Compound	Space group	Theory	Remark	Mixing enthalpy with respect to P4/mmm ScMnAu$_4$ and P4/mmm ScFeAu$_4$ [meV per atom]
Au8 Fe1 Mn1 Sc2	I4/mmm	DFT (LDA)	doubtful: it includes the strain energy of another functional's geometry	1.959